First-principles data

DFT-PBEsol predicts that Li2RbCsSSe in #38 has a volume of 34.0 Å³ per atom. DFT-PBEsol gives PdWTa6 in #139 a lowest optical phonon at the zone centre (negative if imaginary) of 115.2 cm⁻¹. DD-RSH-CAM predicts that C20H8N2S4 in #14 has a calculated smallest direct gap of 3.625 eV. r2SCAN+D3(BJ) predicts that Pt3Ti2S3Se7 in #156 has a lattice constant a of 3.608 Å, a lattice constant c of 27.82 Å, a density of 7.043 g/cm³, a mean distance to the nearest neighbour of 2.482 Å, a shortest distance from Ti to its first shell of neighbours of 2.450 Å and a longest distance from Ti to its first shell of neighbours of 2.583 Å. DFT (r2SCAN) gives SrLaCuS3 in Cmcm (-1.6% uniaxial strain along [010]) a lattice constant a of 4.070 Å, a lattice constant b of 12.76 Å, a lattice constant c of 10.91 Å, a density of 4.529 g/cm³, a mean distance to the nearest neighbour of 2.546 Å and a shortest distance from La to its first shell of neighbours of 2.865 Å. DFT-PBEsol gives KNaBeGeF6 in R3 a volume of 16.1 Å³ per atom. DFT-PBE gives NiW2C2 in #127 a lattice constant a of 5.980 Å and a lattice constant c of 2.877 Å. SOGGA predicts that GaFe2C in #187 has a magnetic moment of 0.00 μB per atom. MACE-MPA-0 (machine-learned potential) gives SnGe3Te4 in #47 (P = 0.5 GPa) a volume of 28.2 Å³ per atom. HSE06+D3(BJ) predicts that C4H20B4I2N2O6 in #2 (P = 3 GPa) has a calculated smallest direct gap of 4.315 eV, a shear modulus (Hill average) of 10.10 GPa, a Young's modulus (Hill average) of 27.02 GPa and a Poisson's ratio (Hill average) of 0.338. MS-PBEl gives SrMg2Cd2 in I4/mmm a density of states within about 0.2 eV of the Fermi level of 0.578 states/eV per atom. DFT (r2SCAN) predicts that Ca2Co3Zn in R-3m (remark: doubtful: it includes the strain energy of another functional's geometry) has a formation energy of 0.06 eV per atom. rev-vdW-DF2 predicts that Sc4As3P in #221 has a volume of 19.8 Å³ per atom. vdW-DF2 predicts that FeS in #194 has a density of states within about 0.2 eV of the Fermi level of 1.182 states/eV per atom. DFT (r2SCAN) gives HfTl2MgTe4 in #121 a volume of 34.2 Å³ per atom. PET-OMat-S (machine-learned potential) predicts that Hg3MgS2Se2 in #42 has a volume of 27.8 Å³ per atom. DFT (r2SCAN) predicts that Ni3PtFe3Mn in #44 has a formation energy of -0.19 eV per atom. PBEsol+DMFT gives HfFePd6 in P4/mmm a largest lasting moment of a d shell in the paramagnet of 2.981 μB and a largest instantaneous moment of a d shell of 3.083 μB. DFT-PBEsol gives PbSiGe2 in #25 a density of states within about 0.2 eV of the Fermi level of 0.125 states/eV per atom. PET-OMat-S (machine-learned potential) gives Ti3NbSi2 in Cmme a shear modulus (Hill average) of 92.45 GPa, a Young's modulus (Hill average) of 230.1 GPa, a highest zone-centre vibration of the computed cell of 428.4 cm⁻¹, an energy relative to the Fmm2 order of 3.765 meV/atom, a Poisson's ratio (Hill average) of 0.244 and a longitudinal speed of sound in a polycrystal of 7.311 km/s. DFT (r2SCAN) predicts that Al5GaFe6 in #65 (AFM, alternating (001) planes) has a calculated band gap of 0.00 eV. r2SCAN+D3(BJ) predicts that ZnGaSnBi3 in Imm2 has a formation energy of 0.08 eV per atom. DFT-PBEsol predicts that AlIn3N3As in #156 has a volume of 16.7 Å³ per atom. hybrid DFT (HSE06) gives SnGe2SSe2 in P3m1 (remark: doubtful: it includes the strain energy of another functional's geometry) a formation energy of -0.21 eV per atom.